Computed values

With ωB97X-D3(BJ), we obtain for gaseous ScF3⁺ (doublet, cation of: scandium trifluoride) a shortest Sc-F distance (center to ligand) of 1.757 Å, a longest Sc-F distance (center to ligand) of 1.937 Å, a smallest F-Sc-F angle of 61 degrees and a largest F-Sc-F angle of 119 degrees.